Computed values

Compound, Symmetry, System, lab value, Theory, Remark, Result
Sc3In2Al3N8, P2/m, "neutral missing N atom (v_N) (site 1 of 3), 32-atom simulation cell, with respect to the elemental phases", -, GGA-PBEsol, -, E_f 4.29 eV
LiBa2CuP2, P-6m2, "Cd substituting for Li, 1 in 4", -, r²SCAN, -, cell length a 4.317 Å; cell length c 9.160 Å; ⟨d⟩ from the doped site to its 3 NNs 2.557 Å; volume change per atom 1.177 %
Pb2ClF5, I4mm, -, -, PET-MAD-S 1.6 (machine-learned potential), -, maximum phonon frequency at Γ (simulation cell) 495.8 cm-1
SrPd4Si2, P4_2/mnm, "neutral native Sr interstitial (Sr_i), 28-atom simulation cell, with respect to the elemental phases", -, MACE-MPA-0 (machine-learned potential), "doubtful: the cell, or its vacuum, may be too small for this result", E_f 3.04 eV
Mg2C, Fm-3m, -, -, evGW0@r2SCAN, -, calculated band-gap energy 1.38 eV
Sc2GeBr2, C2/m, -, -, r2SCAN+D3(BJ), -, cell length a 6.673 Å; cell length b 3.853 Å; cell length c 9.801 Å; crystal density 4.363 g/cm³; average nearest-neighbour interatomic distance 2.729 Å; average distance from Ge to its 6 nearest neighbors 2.690 Å
TaNbRu4Rh2, P4/mmm, "W substituting for Nb, 1 in 4", -, LDA, doubtful: it includes the strain energy of another functional's geometry, energy of substitution 0.51 eV
Ti4CrPd3, P4/mmm, -, -, PBEsol+SOC, -, calculated band-gap energy 0.00 eV
YRhPdIn(110), F-43m, 7.0 Å thick, -, r²SCAN, -, average nearest-neighbour interatomic distance 2.772 Å; film thickness measured between the outermost atomic centers 4.855 Å; minimum interatomic distance 2.651 Å
Au3Cu(100), I4/mmm, 9.9 Å thick, -, r2SCAN+SOC, -, electronic density of states near the Fermi level (within about 0.2 eV) 0.253 states/eV per atom
Pt2AgCu4, R3m, -, -, GGA-PBEsol, -, bulk elastic modulus 192 GPa
SnGe3Si6, Imm2, "P substituting for Si (P_Si) (site 1 of 6), 1 of 18 replaced", -, HSE, -, calculated widest DOS gap near the Fermi level E_F 0.203 eV; calculated energy of the lowest unoccupied state relative to the highest occupied state 0.000 eV
Hf2Nb2CN2(010), Imm2, 11.1 Å thick, -, vdW-DF3-opt1, doubtful: it includes the strain energy of another functional's geometry, surface formation energy 1.99 J m-2
ScHfAg, Pnma, "(010) surface, 9.5 Å film", -, r²SCAN, -, average nearest-neighbour interatomic distance 2.919 Å; film thickness measured between the outermost atomic centers 8.055 Å; minimum interatomic distance 2.833 Å
Hf2FePtSb2, I-42d, "neutral Pt-on-Sb antisite (Pt_Sb), simulation box of 24 atoms", -, r²SCAN, -, mean outward NN displacement Δr around the defect -0.030 Å; largest displacement of a host atom 0.161 Å
Bi2Sb4Te9, P3m1, -, -, optB86b-vdW, -, calculated widest DOS gap near the Fermi level E_F 0.241 eV; calculated energy of the lowest unoccupied state relative to the highest occupied state 0.241 eV
stannite copper cadmium germanium selenide, I-42m, "Na substituting for Ge (Na_Ge), 1 of 4 replaced", -, optB86b-vdW, -, calculated energy of the lowest unoccupied state relative to the highest occupied state 0.000 eV
LaRuIrP2, I-4m2, -, -, rVV10+SOC, -, mean atomic volume 18.6 Å³ per atom
Mn2CoAl, F-43m, -, -, vdW-DF-C09, "doubtful: the moment doesn't fit the electron count, so bands are partly filled on this k-mesh", largest single-site spin moment (m_max) 3.198 μB
As2O3, C2, "sheet, 2 layers", bulk As2O3 (phase not stated): band gap = 4.0 eV, r2SCAN+rVV10, -, calculated band-gap energy 4.13 eV
AlB2, P6/mmm, "Ge substituting for Al, 1 in 8", -, LDA, doubtful: it includes the strain energy of another functional's geometry, energy of substitution 2.33 eV
NbCrN, P4/nmm, "In substituting for Cr, 1 in 8", -, vdW-DF2, -, electronic density of states near the Fermi level (within about 0.4 eV) 0.472 states/eV per atom
InSiTe3, P-31m, -, -, vdW-DF3-opt1, -, heat of formation -0.20 eV atom⁻¹
Tl2TaNbO2Br8, P1, -, -, r2SCAN+rVV10, -, hole effective mass (harmonic mean over directions) 0.579 mₑ
RuPt2CuAl8, P422, "Fe substituting for Pt (Fe_Pt) (next to 8 Al and 2 Cu), 1 of 8 replaced", -, r²SCAN, -, cell length a 5.999 Å; cell length c 5.446 Å; ⟨d⟩ from the doped site to its 10 NNs 2.530 Å; volume change per atom 3.680 %
FrLiPo, P4/nmm, "neutral H interstitial defect (H_i), simulation box of 24 atoms", -, r2SCAN+D4, -, total spin magnetic moment of the cell 0.924 μB; largest single-site spin moment (m_max) 0.386 μB
TiNi5Si, P4/mmm, "Fe substituting for Ni (Fe_Ni) (12-fold site), 1 of 20 replaced", -, HSE, -, energy of substitution 1.79 eV
AuTlSb, Pna21, "In substituting for Tl (site 2 of 2), 1 in 8", -, GGA-PBEsol, -, electronic density of states near the Fermi level (within about 0.4 eV) 0.316 states/eV per atom
Y2Zn3, Cmcm, -, -, GGA-PBEsol, -, calculated band-gap energy 0.00 eV
CaCoPdGe2, I-4m2, "(100) surface, 8.1 Å film", -, GGA-PBEsol, -, average nearest-neighbour interatomic distance 2.474 Å; film thickness measured between the outermost atomic centers 6.352 Å; minimum interatomic distance 2.304 Å
chromium gallium carbide MAX phase, -, "Zr substituting for Ga (Zr_Ga), dopant: Zr, 12.5%", -, r2SCAN+rVV10, -, electronic density of states near the Fermi level (within about 0.4 eV) 0.757 states/eV per atom
triniobium octabromide (Nb3Br8), -, "neutral missing Br atom (v_Br) (site 2 of 4) in a sheet, supercell size: 33 atoms, chemical potential limit: Br-rich", -, PET-OMat-S (machine-learned potential), -, E_f 3.11 eV